CaLu2Rh2GeSi2 [Cmcm] by r²SCAN => V/N 19.2 Å³/atom
kappa-phase Hf9Mo4Ge by r²SCAN => incompressibility 144 GPa
In3RhS6 [Fdd2], (100) surface, slab: large by the study of adsorption in HSE06 (starting from r2SCAN's structures) => HSE06 ΔE_ads(H) 0.07 eV
Na2Zn3O4 [C2/c] by HSE => calculated band-gap energy 2.85 eV
As2S15 [C2/c] by HSE => calculated lowest direct bandgap 2.86 eV
Mn2NbGa (331) surface [Fm-3m] by r²SCAN => γ_surf 1.28 J m⁻²
Ta3Co3GaSiAs [C2221] by r²SCAN => optical dielectric constant calculated with r2SCAN 18.60
Li2Ba2AgAsTe2 [P3m1] by r2SCAN+rVV10 => V/N 29.4 Å³/atom
Hf16AgC12S8 [P-3m1] by r²SCAN => ρ 9.73 g/cc, energy relative to competing phases 60 meV/atom, energy of cohesion 7.17 eV per atom, electronic DOS g(EF) 0.13 per eV per atom
Ti10Sn2C9 [P-3m1] by r²SCAN => ρ 5.59 g/cc, energy of cohesion 6.67 eV per atom, electronic DOS g(EF) 0.301 per eV per atom
FeTi3O8 [Immm] by r2SCAN+U => calculated lowest direct bandgap 0.61 eV
Mg11InSe4S8 [P1] by r2SCANh => formation energy -1.50 eV per atom
Hf2C [Fd-3m] by r²SCAN => formation energy -0.77 eV per atom
BaAgZnAlTe4 [I-4] by r2SCAN+rVV10 => ρ 5.60 g/cc, energy of cohesion 3.41 eV per atom
Si4B4O7N4H2 [P-1] by r²SCAN => V/N 13.2 Å³/atom
Na2GaRhSe4 [P2/m], start: r²SCAN by G₀W₀@r2SCAN => lowest direct QP gap from one-shot GW starting from r2SCAN 1.84 eV, lowest direct bandgap relative to the fundamental bandgap (one-shot GW from r2SCAN) 0.19 eV